First-principles data

ωB97M-V//ωB97X-D3(BJ) predicts that the gas-phase dissociative electron attachment e⁻ + SiS → Si⁻ + S (remark: not checked against measurements) has a 0 K thermochemical limit for the reaction of 5.11 eV.

B2GP-PLYP-D3(BJ)//ωB97X-D3(BJ) predicts that the process e⁻ + Co(CO)<sub>2</sub>(NO) → Co(CO)<sub>2</sub>⁻ + NO (DEA, gas phase) (remark: not checked against measurements; a ground state's spin is unsure) has a 0 K thermochemical limit for the reaction of 0.98 eV.

ωB97M-V//ωB97X-D3(BJ) gives the gas-phase dissociative ionization e⁻ + SbH(NHMe)2 → SbH(NHMe) + NHMe⁺ (rearranged) + 2 e⁻ (remark: not checked against measurements) a 0 K thermochemical limit for the reaction of 8.37 eV.

ωB97M-V//ωB97X-D3(BJ) gives the gas-phase ion-pair formation e⁻ + InMeEt → InMe⁺ + C2H5⁻ + e⁻ (remark: not checked against measurements) a 0 K thermochemical limit for the reaction of 8.54 eV.

CCSD(T)//ωB97X-D3(BJ) gives the gas-phase electron-impact dissociative ionization Ru(O<sub>2</sub>CH)<sub>2</sub> + e⁻ → O<sub>2</sub>CH⁺ (rearranged) + Ru(O<sub>2</sub>CH) + 2e⁻ (remark: not checked against measurements) a 0 K thermochemical limit for the reaction of 12.14 eV.

PBE0-D3(BJ)//ωB97X-D3(BJ) gives the gas-phase dissociative ionization e⁻ + LaBr3 → LaBr2⁺ + Br + 2 e⁻ (remark: not checked against measurements) a 0 K thermochemical limit for the reaction of 10.57 eV.

B2GP-PLYP-D3(BJ)//ωB97X-D3(BJ) gives the electron-attachment-induced cleavage of vapor-phase RhOI<sub>2</sub> into neutral RhOI and the atomic iodine anion (remark: not checked against measurements) a 0 K thermochemical limit for the reaction of -0.75 eV.

ωB97M-V//ωB97X-D3(BJ) predicts that the gas-phase dissociative electron attachment e⁻ + BaI2 → BaI + I⁻ (remark: not checked against measurements) has a 0 K thermochemical limit for the reaction of 0.91 eV.

PBE0-D3(BJ)//ωB97X-D3(BJ) gives the gas-phase dissociative ionization e⁻ + ZrF4(py) → ZrF4⁺ + pyridine + 2 e⁻ (py: pyridine) (remark: not checked against measurements) a 0 K thermochemical limit for the reaction of 14.66 eV.

PBE0-D3(BJ)//ωB97X-D3(BJ) predicts that the gas-phase dissociative ionization e⁻ + CH2=NH → HCNH + H⁺ + 2 e⁻ (parent molecule: methanimine) has a 0 K thermochemical limit for the reaction of 17.56 eV.

ωB97M-V//ωB97X-D3(BJ) gives the ionizing electron–BCl(NH<sub>3</sub>) collision producing BCl + NH<sub>3</sub>⁺ + 2e in the gas phase (remark: not checked against measurements) a 0 K thermochemical limit for the reaction of 10.33 eV.

ωB97M-V//ωB97X-D3(BJ) predicts that the gas-phase dissociative ionization e⁻ + HfCpCl2 → HfCl2 + Cp⁺ + 2 e⁻ (remark: not checked against measurements) has a 0 K thermochemical limit for the reaction of 12.86 eV.

ωB97M-V//ωB97X-D3(BJ) gives the electron-attachment-induced cleavage of vapor-phase TeHCl into neutral TeCl and the atomic hydrogen anion (remark: not checked against measurements) a 0 K thermochemical limit for the reaction of 1.78 eV.

PBE0-D3(BJ)//ωB97X-D3(BJ) predicts that the gas-phase ion-pair formation e⁻ + In(NEtMe)3 → In(NEtMe)2⁻ + NEtMe⁺ (rearranged) + e⁻ (remark: not checked against measurements) has a 0 K thermochemical limit for the reaction of 5.55 eV.

ωB97M-V//ωB97X-D3(BJ) predicts that the process e⁻ + Os(OH)<sub>4</sub> → Os(OH)<sub>3</sub>⁻ + OH (DEA, gas phase) (remark: not checked against measurements; a ground state's spin is unsure) has a 0 K thermochemical limit for the reaction of 1.96 eV.

r²SCAN-D4//ωB97X-D3(BJ) predicts that the gas-phase dissociative ionization e⁻ + ZrCl4(NCMe) → ZrCl4 + MeCN⁺ + 2 e⁻ (NCMe: acetonitrile) (remark: not checked against measurements) has a 0 K thermochemical limit for the reaction of 12.38 eV.